PBE+U gives Ba3Co2O6 (space group I4/mmm) a cell length a of 4.036 Å and a c lattice constant of 21.35 Å.